Computed values

At the r²SCAN+rVV10 level, the etch step (*Si)3SiBr + HF(g) → (*Si)2SiBrF + *SiH (HF breaking the Si-Si back bond) on Si(111), with one H on each top Si atom (1.15 nm² cell) (remark: its k-points omit Γ, so the gap may be too wide) shows a highest occupied level of the slab relative to the vacuum level before reaction of -5.25 eV and a LUMO level of the slab before the etch step (E_vac = 0) of -3.82 eV.
According to r²SCAN+rVV10, an inhibitor layer of dichlorodimethylsilane (bound by SiMe2Cl2 + H* → SiC2H6Cl* + HCl) on amorphous Al2O3 with 7.2 OH per nm² (1.11 nm² cell, 0.9 molecules per nm²) (remark: one patch of a glass that a learned potential made; the slab has a lower form) has a slab highest occupied molecular orbital (HOMO) energy, E − E_vac of -6.96 eV and an E_CBM − E_vac of the slab of -2.33 eV.
According to r²SCAN+rVV10, the reaction N-H* + SiMe3(NHSiMe3) → N-SiMe2(NHSiMe3)* + CH4 (first ligand exchange) on β-Si3N4(0001) surface with 6.0 NH2/nm² and 6.0 NH/nm² (1.50 nm² cell) has an E_HOMO − E_vac of the slab after the reaction step with any gaseous product removed of -4.58 eV, a lowest unoccupied eigenvalue of the final-state slab (E_vac = 0, any gas-phase product removed) of -0.74 eV and an outward dipole moment change Δμ per cell after the reaction step, relative to the surface before it, excluding any gas-phase product of -0.27 e Å.
At the r²SCAN+rVV10 level, the etch step (*O)3Si(CH3) + H2O(g) → (*O)2Si(CH3)(OH) + *OH (H2O breaking the Si-O back bond) on amorphous SiO2 with 4.1 Si-CH3 per nm² (at the Si that starts bonded to O at 1.62, O at 1.64, O at 1.67 and C at 1.85 Å, whose 1.62 Å bond breaks, 1.45 nm² cell) (remark: one patch of a glass that a learned potential made; one site of one small amorphous model) shows a highest occupied level of the slab relative to the vacuum level before reaction of -7.25 eV, a LUMO level of the slab before the etch step (E_vac = 0) of -1.11 eV and a change in the slab's outward dipole per simulation cell on going from the unreacted surface to the saddle point of 0.04 e Å.
At the r²SCAN+rVV10 level, the etch step (*Ge)SiH2F + H2O(g) → *GeH + SiH2F(OH)(g) (H2O breaking the last Si-Ge back bond) on Ge(111) with a monolayer of H (one on each outermost Ge atom) (1.25 nm² cell) (remark: its k-points omit Γ, so the gap may be too wide) shows a highest occupied level of the slab relative to the vacuum level before reaction of -4.78 eV, a LUMO level of the slab before the etch step (E_vac = 0) of -3.30 eV and an E_HOMO − E_vac of the slab (after the step, any gaseous product desorbed) of -4.69 eV.
At the r²SCAN+rVV10 level, hydroxylated wz-ZnO(0001) with a bridging OH density of 5.6 nm⁻², after HCl adsorption to 0.9 nm⁻² (1.08 nm² cell) (remark: a rebuilt layer, which a real surface needn't reach; the polar slab has an unscreened field) shows an Ev of the slab relative to E_vac of -5.55 eV and an E_LUMO − E_vac of the slab of -3.89 eV.
According to r²SCAN+rVV10, Si0.5Ge0.5(100)-2×1 with one H per dimer atom, post-adsorption of 2.4 HCl/nm² (1.23 nm² cell) (remark: a rebuilt layer, which a real surface needn't reach; one random arrangement of the alloy; this method missed its lab check on level shifts) has an Ev of the slab relative to E_vac of -5.40 eV and an E_LUMO − E_vac of the slab of -3.79 eV.
According to r²SCAN+rVV10, the reaction MoO2Cl2 → MoO2Cl* + Cl* (dissociative adsorption) on bare surface of amorphous HfO2 (1.19 nm² cell) (remark: one patch of a glass that a learned potential made) has a highest occupied level of the slab relative to the vacuum level before the reaction of -7.09 eV, a vacuum-aligned lowest empty level of the slab before the surface reaction of -2.84 eV and a change in the cell's outward dipole (with the products adsorbed, from the surface before the step) of -0.12 e Å.
At the r²SCAN+rVV10 level, the etch step (*C)3SiF + HF(g) → (*C)2SiF2 + *CH (HF breaking the Si-C back bond) on H-terminated 4H-SiC(0001) (one H per surface Si atom) (0.98 nm² cell) (remark: on the hexagonally stacked one of this polytype's two terraces) shows a highest occupied level of the slab relative to the vacuum level before reaction of -6.31 eV, a LUMO level of the slab before the etch step (E_vac = 0) of -3.49 eV and a change in the slab's outward dipole per simulation cell on going from the unreacted surface to the saddle point of -0.02 e Å.